{"compound": "monoclinic hafnium(IV) oxide", "system": "La–Nb defect pair (La_Hf–Nb_Hf), charge -1, spin 1/2, about C1 symmetry, nucleus: Nb with 7 O at 1.97 to 2.27 Å, part of the defect and with the most spin", "method": "r2SCAN on HSE06 geometries", "remark": "transition-metal guests' couplings missed their lab check; much of the isotropic part may be the PAW potential's error; the PAW potential put a test molecule's isotropic part far off; the orbital term is left out, and may be large; in a test radical the isotropic part was over 25% off the all-electron value", "isotropic part of the ⁹³Nb hyperfine tensor [MHz]": -273}